DFT results

the reaction Ti(CH3CH(CH3)O)N* + H* → TiN* + CH3CH(CH3)OH* on N/Ti-terminated TiN(100) was studied in rev-vdW-DF2 (remark: this method puts whole depositions too far uphill), where its reaction energy with each species adsorbed separately equals 1.39 eV.

Within B2GP-PLYP-D3(BJ)//ωB97X-D3(BJ), the gas-phase ion-pair formation e⁻ + TaMeCl → TaCl⁺ + CH3⁻ + e⁻ (remark: not checked against measurements; a ground state's spin is unsure) is found to have a 0 K thermochemical limit for the reaction of 10.48 eV.

An O atom (bonded to 2 In and 1 Ga at 1.89 to 2.20 Å) in indium gallium oxide (amorphous, 1 In per 2 Ga) (quenched sample no. 1, free of defects) was studied in LAK on r2SCAN geometries (remark: such values missed their lab check; a learned potential made the glass), where its ¹⁷O quadrupole coupling constant (C_Q) equals 4.94 MHz.

Within r²SCAN, interstitial As in diamond cubic Si (Fd-3m) (net spin 0 μB at charge +1 and 1 μB at charge 0) (remark: one vibration describes it poorly; such values missed their lab check) is found to have a Huang–Rhys factor in charge state +1, starting from the geometry of charge state 0 of 19, an effective vibrational energy ħΩ of the charge +1 state along the +1/0 configuration coordinate of 13 meV, a Huang–Rhys factor in charge state 0, starting from the geometry of charge state +1 of 22, an effective vibrational energy ħΩ of the charge 0 state along the +1/0 configuration coordinate of 13 meV and a PL FWHM (0 K, electron capture, initial charge +1) of 0.07 eV.

the elementary step CH₂OH* + * → HCHO* + H* on C54-TiSi₂(111) with Si termination was studied in rev-vdW-DF2, where its transition-state O–H bond length for the bond being broken equals 1.26 angstrom, its ν‡ (magnitude of the imaginary frequency, fixed slab) equals 1183 cm-1, its q_ads(TS), net Bader charge equals -1.13 e and its zero-point vibrational energy correction to the forward reaction barrier equals -0.17 eV.

An In atom (bonded to 5 O; to 6 O without the defect; 3.46 Å from the defect) at interstitial H (charge -1; as H on metal; nearest metals Zn at 1.7 Å, Zn at 1.7 Å, Ga at 2.2 Å, In at 2.8 Å and In at 3.0 Å) in amorphous InGaZnO4 was studied in r²SCAN (remark: such values missed their lab check, which had only other elements; a learned potential made the glass; usually not the lowest form at this charge), where its ¹¹⁵In NQCC (C_Q) equals 255 MHz and its ηQ equals 0.39.

Within PBEsol (partly with r2SCAN force constants) + T-matrix and Boltzmann transport, the point defect Znᵢ in cubic BN (1×10²⁰ cm⁻³ of defects in the +2 charge state, neglecting phonon-carrier scattering) (remark: the same calculation in r2SCAN missed its lab check on dopants that give free carriers; the defect's scattering is probably a little low; from a small supercell, whose images affect the defect strongly) is found to have an average rate of phonon scattering by defects at 3 THz of 1.6 ns⁻¹, an average rate of phonon scattering by defects at 4 THz of 15 ns⁻¹, an average rate of phonon scattering by defects at 6 THz of 180 ns⁻¹, an average rate of phonon scattering by defects at 8 THz of 180 ns⁻¹, an average rate of phonon scattering by defects at 12 THz of 110 ns⁻¹ and an average rate of phonon scattering by defects at 16 THz of 190 ns⁻¹.

Within transition-state theory on r2SCAN+rVV10, the reaction C6H6N* + H2O → aniline + OH* at a full inhibitor layer of aniline (bound by aniline + OH* → C6H6N* + H2O; 3.6 per nm²) on wurtzite CoO(0001) with 5.7 bridging OH per nm² (a model of cobalt's native oxide) (1.40 nm² cell, gas at 10 Pa) (remark: this method missed its lab check on layers' densities and losses; includes a rearrangement of the surface) is found to have an Arrhenius activation energy at 250 °C, relative to the adsorbed state of 0.23 eV, a log10 of the pre-exponential factor for the reaction from the adsorbed state in s⁻¹ at 250 °C of 13.1 and a lg(k/s⁻¹) for the reaction starting from the adsorbed state, 250 °C of 10.8.

Within r²SCAN, an interstitially incorporated O₂ molecule in amorphous indium-zinc oxide (In:Zn molar ratio of 1:3) (at a site next to a void, relaxing in charge state 0 to triplet O₂ with one O not bonded to any metal and the other bonded to Zn at 2.30 Å, Fermi level at the CBM, relative to O₂ gas) (remark: a learned potential made the glass; not checked against measurements, and a related check on crystals missed; without dispersion; one site in one model) is found to have a defect formation energy, q = 0 of 1.02 eV, a defect formation energy, q = -1 of 0.69 eV and a defect formation energy, q = -2 of 0.55 eV.

SiHCl₃ adsorbed on the bare (110) facet of Mo (adsorbed without dissociation, 0.89/nm²) was studied in rev-vdW-DF2 (remark: the same calculation in r2SCAN+rVV10 missed its lab check; at best metastable, as a reacted form is lower in r2SCAN+rVV10), where its electronic adsorption energy ΔE_ads, exothermic negative equals -0.62 eV.

Within GGA-PBEsol, interstitially dissolved C at the [001] symmetric tilt Σ5 (210) boundary in CsCl-type RuAl (one solute per 1.19 nm² of boundary area) (remark: not checked against measurements) is found to have a Rice-Wang embrittlement energy per solute atom, signed negative for embrittlers and positive for cohesion enhancers, solute not redistributed after cleavage of -0.59 eV.

a vacancy of O at the 180° domain wall on (10-10) in wurtzite ZnO (the zigzag inversion boundary IDB*, charge +2, one defect per 101 Å² of wall, wall moving held flat) was studied in r2SCAN on r2SCAN+rVV10 geometries (remark: not checked against measurements), where its pristine-wall migration barrier for the same area of wall equals 1.477 eV.